First-principles data

According to HISS, the Mg4In2N (110) surface (I41/amd, No. 141) (film thickness 6.2 Å) has a density of states within about 0.2 eV of the Fermi level of 0.389 states/eV per atom.